H interstitial near the amorphous Y$_2$O$_3$/amorphous SiO$_2$ interface, on the a-Y$_2$O$_3$ side, 3.8 Å from interface 1, bonds: 1 O at charge +2, 3 Y at charge -1 | HISS (remark: one site in one model; includes a wider rearrangement of the stack; a charge may be bound only by the small cell; its depth differs with its charge; the same calculation in HSE06 missed its lab check) | thermodynamic transition level ε(+2/+1) relative to the valence band maximum of amorphous Y$_2$O$_3$: 1.00 eV